DFT results

SnPb4Se4Te [#160]
functional: r2SCAN+rVV10
remark: doubtful
hole eff. mass (directional harmonic avg.): 0.106 m0

Rb2InLuS4 [P2/m]
functional: LDA
hole eff. mass (directional harmonic avg.): 0.511 m0

Cu2CdHfSe2Te2 [#42]
functional: AM05
remark: doubtful
hole eff. mass (directional harmonic avg.): 0.620 m0

Mg2LiGaS4 [#121]
functional: PBEsol
hole eff. mass (directional harmonic avg.): 0.702 m0
G_VRH: 19.20 GPa
Young's modulus E in the Hill approximation: 51.20 GPa
C11: 66.81 GPa
C12: 39.69 GPa

AlInV2O8 [#12]
functional: MGGAC
remark: doubtful
hole eff. mass (directional harmonic avg.): 2.060 m0

MgCdHgS3 [#8]
functional: PBEsol
hole eff. mass (directional harmonic avg.): 0.339 m0
G_VRH: 16.99 GPa
Young's modulus E in the Hill approximation: 46.54 GPa
Hill-averaged Poisson ratio: 0.369
longitudinal wave velocity of the polycrystalline aggregate: 4.063 km s⁻¹

Ba2ZnTe2F2 [P-4m2]
functional: AM05
hole eff. mass (directional harmonic avg.): 0.644 m0

Li6AsSb [P-6m2]
functional: LDA+SOC
remark: doubtful: the gap is so narrow that the bands may be inverted
hole eff. mass (directional harmonic avg.): 0.346 m0

TiSiO4 [#109]
functional: PBEsol
hole eff. mass (directional harmonic avg.): 1.547 m0
maximum phonon frequency at Γ (simulation cell): 872.4 1/cm

Ba3Ca3SeS5 [#8]
functional: HSE06
hole eff. mass (directional harmonic avg.): 0.568 m0
ΔE_mix vs. R-3m BaCaS2 and R-3m BaCaSe2: 4.104 meV/atom

SrCaNBr [#186]
functional: r2SCAN+D4
remark: doubtful
hole eff. mass (directional harmonic avg.): 3.143 m0

YIn2AlN4 [#65]
functional: r²SCAN
remark: doubtful: two programs disagree under PBEsol
hole eff. mass (directional harmonic avg.): 0.466 m0